Simulation summary

[HSE06] Mo4CuGeC2 in P-6m2, with the lattice vectors of Mo4AuGeC2: density of states within about 0.2 eV of the Fermi energy = 0.399 states/eV per atom
[PBEsol] Ca2SnO4 in Pbam, +1.5% biaxial strain in the (010) plane: elastic strain energy = 3.670 meV/atom, mean biaxial stress (tension positive) = 3.153 GPa
[r2SCAN] ilmenite-type ZnGeO3 in R-3, -0.75% biaxial strain in the (11-20) plane: lattice parameter c = 13.76 angstrom, density = 6.293 g cm⁻³, nearest-neighbor distance averaged over all atoms = 1.893 angstrom, shortest O–X distance (X in the first shell) = 1.866 angstrom, longest O–neighbour distance in the first coordination sphere = 1.997 angstrom, lattice strain perpendicular to the (11-20) planes = 0.546 % [experiment: ZnGeO3 (ilmenite type, high-pressure phase, R-3): a = 4.957, c = 13.86 Å]
[PBEsol] ZrMn6GaSi5 in P-6m2: modulus of rigidity (Hill average) = 123.2 GPa, Hill-averaged Young's modulus = 297.4 GPa, elastic modulus C11 = 311.2 GPa, elastic modulus C12 = 83.60 GPa, elastic modulus C13 = 81.47 GPa, elastic modulus C33 = 423.8 GPa
[r2SCAN] Li2MgZrSeS3 in Pm: modulus of rigidity (Hill average) = 35.20 GPa, Hill-averaged Young's modulus = 86.90 GPa, ν_VRH = 0.234, longitudinal sound velocity v_l (polycrystalline) = 5.471 km/s, S-wave velocity of the polycrystalline material = 3.223 km/s
[PBEsol] ordered PbS0.5Te0.5 in I-42d (remark: doubtful): electron band mass = 0.42 m_e
[PET-MAD-S 1.6 (machine-learned potential)] LiYPo2 in R-3m: incompressibility = 33 GPa
[HLE17] GeH3BCl5NSi in P2_1/m: computed minimum vertical band gap = 6.014 eV
[r2SCAN] HfTiV2N4 in Pmm2, uniaxial strain ε = -0.8% along [001]: longest Ti–neighbour distance in the first coordination sphere = 2.204 angstrom, strain averaged over the two transverse directions = 0.193 %
[r2SCAN] MnAuZn6 in P4/mmm, collinear AFM, moments changing sign from one (110) plane to the next (remark: doubtful: it includes the strain energy of another functional's geometry): energy relative to the FM-initialized state = -25.08 meV per Mn atom
[HSE06] La2Rh4FeAs3 in P-4m2 (remark: doubtful: it includes the strain energy of another functional's geometry): E_f = -1.09 eV atom⁻¹
[PET-OMAD-S (machine-learned potential)] BaMg6Cu2Au2 in Amm2: incompressibility = 53 GPa